First-principles data

Calculations on an O atom (in C4H12NO3Si; bonded to 2 O; accepting an H bond from O) of the adsorbed product of the step O-SiH2(NHtBu)* + O3 → O-SiH(NHtBu)(OOOH)* (earlier: SiH2(NHtBu)2 binds at O-H and loses NHtBu as tBuNH2) on α-cristobalite SiO2(101) surface with 4.9 single silanol groups per nm² (coverage 0.61 × 10¹⁴ cm⁻²) with HSE06 ΔSCF on r2SCAN+rVV10 geometries (remark: its lab check passed, but had no case like this; the product may have lower forms; less sure, as electrons probably drifted into a level that the hole pulls down) yield a binding energy Eb of the oxygen 1s level with respect to the vacuum level of the surface without adsorbates (calibrated to one measured line) of 541.18 eV and an oxygen 1s core-electron binding energy shift (ΔCEBE) from the same level in the substrate of 3.23 eV.
Calculations on a surface O atom (bonded to Hf, and to Ti of the adsorbate; accepting an H bond from O; level with the adsorbate-free surface's top heavy atom) beside the adsorbed product of the step O-Ti(OiPr)3* + H2O → O-Ti(OH)(OiPr)2* + iPrOH (earlier: Ti(OiPr)4 binds at O-H and loses OiPr as iPrOH) on hydroxylated monoclinic HfO2(-111), with 2.3 terminal OH and 2.3 bridging OH per nm² (coverage 0.76 per nm²) with HSE06 ΔSCF on r2SCAN+rVV10 geometries (remark: its lab check passed, but had no case like this; the product may have lower forms) yield a binding energy Eb of the oxygen 1s level with respect to the vacuum level of the surface without adsorbates (calibrated to one measured line) of 535.18 eV and an oxygen 1s core-electron binding energy shift (ΔCEBE) from the same level in the substrate of -0.01 eV.
With r2SCAN ΔSCF on r2SCAN+rVV10 geometries, we obtain for a surface O atom (bonded to H and 2 Al, and to Al of the adsorbate; level with the adsorbate-free surface's top heavy atom) beside the adsorbed product of the step O-AlMe(OiPr)* + H2O → O-Al(OH)(OiPr)* + CH4 (earlier: AlMe2(OiPr) monomer binds at O-H and loses Me as CH4) on hydroxylated α-Al2O3(0001), with 15.3 bridging OH per nm² (coverage 0.73 per nm²) (remark: its lab check passed, but had no case like this; the product may have lower forms) a binding energy Eb of the oxygen 1s level with respect to the vacuum level of the surface without adsorbates (calibrated to one measured line) of 536.23 eV, an oxygen 1s core-electron binding energy shift (ΔCEBE) from the same level in the substrate of 1.99 eV, an initial-state contribution to the substrate-referenced oxygen 1s binding-energy shift of 1.25 eV and a final-state contribution to the O 1s core-level shift relative to the substrate peak of 0.74 eV.
With PBEsol ΔSCF on r2SCAN+rVV10 geometries, we obtain for a surface O atom (bonded to 2 Ti, and to Mo of the adsorbate; 0.1 Å above the adsorbate-free surface's top heavy atom) beside reacted MoO2Cl2 (split into ClMoO2 (on O and Ti) and Cl (on Ti)) on bare rutile TiO2(110) (coverage 0.87 per nm²) (remark: its lab check passed, but had no case like this; other products may be lower) a binding energy Eb of the oxygen 1s level with respect to the vacuum level of the surface without adsorbates (calibrated to one measured line) of 537.01 eV and an oxygen 1s core-electron binding energy shift (ΔCEBE) from the same level in the substrate of 0.89 eV.
With HSE06 ΔSCF on r2SCAN+rVV10 geometries, we obtain for a surface O atom (bonded to 3 Zr, and to W of the adsorbate; 0.8 Å below the adsorbate-free surface's top heavy atom) beside intact adsorbed WF6 on hydroxylated monoclinic ZrO2(-111), with 4.5 bridging OH per nm² (coverage 0.75 per nm²) (remark: its lab check passed, but had no case like this; a bond of the surface opens) a binding energy Eb of the oxygen 1s level with respect to the vacuum level of the surface without adsorbates (calibrated to one measured line) of 535.64 eV and an oxygen 1s core-electron binding energy shift (ΔCEBE) from the same level in the substrate of 1.00 eV.
With r2SCAN ΔSCF on r2SCAN+rVV10 geometries, we obtain for a surface O atom (bonded to Zn, and to Si of the adsorbate; accepting 2 H bonds from O; 0.1 Å above the adsorbate-free surface's top heavy atom) beside the adsorbed product of the step O-H* + SiH2Cl2 → O-SiH2Cl* + HCl on hydroxylated w-ZnO(10-10), 3.0 OH_t + 3.0 OH_b + 3.0 H2O per nm² (coverage 0.75 × 10¹⁴ cm⁻²) (remark: its lab check passed, but had no case like this; the product may have lower forms) a binding energy Eb of the oxygen 1s level with respect to the vacuum level of the surface without adsorbates (calibrated to one measured line) of 535.73 eV, an oxygen 1s core-electron binding energy shift (ΔCEBE) from the same level in the substrate of 0.78 eV, an initial-state contribution to the substrate-referenced oxygen 1s binding-energy shift of -0.18 eV and a final-state contribution to the O 1s core-level shift relative to the substrate peak of 0.96 eV.